Simulation summary

We ran TM on MgPd7Te2 in I4/mmm and found that its N(E) within ~0.4 eV of E_F is 0.457 states/eV per atom.
We ran MS-B86bl on a neutral Ru vacancy defect (Vac_{Ru}) (site 1 of 4) in ordered Ta0.5Nb0.5Ru2Rh in Pmm2 (32-atom cell) and found that its N(E) within ~0.4 eV of E_F is 0.935 states/eV per atom.
When As replacing Si (As_{Si}) in Ti5Ge2Si in Fmmm (1 in 4) is calculated with r2SCAN+SOC, the N(E) within ~0.4 eV of E_F is 0.993 states/eV per atom.
We ran HSE06 on O replacing B (O_{B}) in CuAl2-type Cr2B (25% O) and found that its N(E) within ~0.4 eV of E_F is 0.462 states/eV per atom.
When Zr3NbAl12 in P4mm is calculated with PBEsol, the N(E) within ~0.4 eV of E_F is 0.311 states/eV per atom.
We ran r²SCAN on La3UAs4 in Pm-3m and found that its N(E) within ~0.4 eV of E_F is 0.509 states/eV per atom, its spin polarization near E_F is 79.71 %, its isotropic shear modulus μ (Hill approximation) is 45.00 GPa, its E_VRH is 111.0 GPa, its maximum spin magnetic moment on a single atom is 2.577 μ_B and its E_mix (ref. UAs and LaAs, both Fm-3m) is 6.416 meV per atom.
We ran r2SCAN+D3(BJ)-ATM on F substituting for O (site 2 of 2) in 9R-BaRuO3 in R-3m (1 in 18) and found that its N(E) within ~0.4 eV of E_F is 0.544 states/eV per atom.
We ran HSEsol on Pt replacing Pd (Pt_{Pd}) (next to 2 Bi, 2 Mn and 8 Pd) in MnPd6Bi in P4/mmm (1 in 24) and found that its N(E) within ~0.4 eV of E_F is 0.432 states/eV per atom, its spin polarization near E_F is -11.07 %, its M_tot per cell is 19.64 μ_B and its maximum spin magnetic moment on a single atom is 4.484 μ_B.
When Bi replacing Ge (Bi_{Ge}) in Ti5Ge3 in P-31m (1 in 18) is calculated with PBEsol, the N(E) within ~0.4 eV of E_F is 0.767 states/eV per atom.
When a neutral Fe vacancy in FeIr6Pt in P4/mmm (32-atom cell) is calculated with rMS-RPBEl, the N(E) within ~0.4 eV of E_F is 1.158 states/eV per atom, the spin polarization near E_F is 11.78 % and the maximum spin magnetic moment on a single atom is 2.911 μ_B.
When Ti replacing vanadium (Ti_{V}) in Ca2VIr3 in P63/mmc (1 in 6) is calculated with PBEsol, the N(E) within ~0.4 eV of E_F is 0.722 states/eV per atom.
When Hf substituting for Ti in epsilon-Ti2N in P42/mnm (6.25% Hf) is calculated with HSE06, the N(E) within ~0.4 eV of E_F is 0.351 states/eV per atom.
We ran r²SCAN on a neutral H interstitial (H_{i}) in Pt4Pd4Bi in I4/mmm (27-atom cell) and found that its N(E) within ~0.4 eV of E_F is 0.876 states/eV per atom.
We ran rev-vdW-DF2 on BaZn2GeSi in I4mm and found that its N(E) within ~0.4 eV of E_F is 0.196 states/eV per atom.
When Ir replacing Pt (Ir_{Pt}) in Ca2PtSi in R3m (1 in 7) is calculated with HSE06, the N(E) within ~0.4 eV of E_F is 0.526 states/eV per atom.
When Ga substituting for In in Mg7In in Fm-3m (1 in 8) is calculated with optB88-vdW (remark: doubtful), the N(E) within ~0.4 eV of E_F is 0.388 states/eV per atom.
When MgCo in Fd-3m is calculated with rev-vdW-DF2, the N(E) within ~0.4 eV of E_F is 1.068 states/eV per atom, the spin polarization near E_F is -43.51 % and the maximum spin magnetic moment on a single atom is 1.443 μ_B.
We ran PBEsol on Ni replacing Au (Ni_{Au}) in LaAuAgGe2 in I-4m2 (11.1% Ni) and found that its N(E) within ~0.4 eV of E_F is 0.300 states/eV per atom.
When Fe substituting for Ru in RuPdGa2 in Fm-3m (1 in 8) is calculated with r²SCAN, the N(E) within ~0.4 eV of E_F is 0.399 states/eV per atom, the spin polarization near E_F is 0.81 %, the M_tot per cell is 1.386 μ_B and the maximum spin magnetic moment on a single atom is 2.124 μ_B.
When NbMoSe4 in C2/m is calculated with LDA, the N(E) within ~0.4 eV of E_F is 0.576 states/eV per atom.
When a neutral La vacancy in La2AgCu4Ge3 in P-4m2 (30-atom cell) is calculated with MGGAC, the N(E) within ~0.4 eV of E_F is 0.378 states/eV per atom.
We ran HSE06 on Sr2IrPt3Ge4 in P-4m2 and found that its N(E) within ~0.4 eV of E_F is 0.334 states/eV per atom.
When a neutral As-on-In antisite (site 1 of 3) in In5As3Sb2 in C2/m (30-atom cell) is calculated with r2SCAN+D4, the N(E) within ~0.4 eV of E_F is 0.462 states/eV per atom.
We ran r²SCAN on Co replacing Pd (Co_{Pd}) (next to 2 Au and 10 Pd) in Pd7Au in Fm-3m (14.3% Co) (remark: doubtful) and found that its N(E) within ~0.4 eV of E_F is 0.908 states/eV per atom, its spin polarization near E_F is -35.61 % and its M_tot per cell is 4.207 μ_B.
We ran HSE06 on a neutral La-on-Ca antisite (La_{Ca}) in CaLaSe2 in I41/amd (32-atom cell) and found that its N(E) within ~0.4 eV of E_F is 0.316 states/eV per atom.
We ran OFR2 on a neutral H interstitial (H_{i}) in Ti3CrN4 in Pmmm (32-atom cell) and found that its N(E) within ~0.4 eV of E_F is 0.411 states/eV per atom, its spin polarization near E_F is 3.38 % and its maximum spin magnetic moment on a single atom is 2.360 μ_B.
When Hf5GaSb3 in P63/mcm is calculated with PBEsol, the N(E) within ~0.4 eV of E_F is 0.411 states/eV per atom.
When Y2Fe3Si in P63/mmc is calculated with HSE06, the N(E) within ~0.4 eV of E_F is 0.448 states/eV per atom, the spin polarization near E_F is -62.58 % and the maximum spin magnetic moment on a single atom is 2.820 μ_B.
We ran PBEsol on Ru substituting for Mo in ZrMo2N3 in P63/mcm (1 in 12) and found that its N(E) within ~0.4 eV of E_F is 0.474 states/eV per atom.
We ran rVV10 on NbWS3Te in Pm and found that its N(E) within ~0.4 eV of E_F is 0.512 states/eV per atom.
When Zn2Pt19Ag15 in Cm (middle pair) is calculated with BEEF-vdW, the N(E) within ~0.4 eV of E_F is 0.702 states/eV per atom.
We ran r²SCAN on Y replacing Sc (Y_{Sc}) (next to 1 Ga, 3 Ni, 4 Rh and 6 Sc) in Sc4Rh2NiGa in R-3m (1 in 16) and found that its N(E) within ~0.4 eV of E_F is 0.562 states/eV per atom.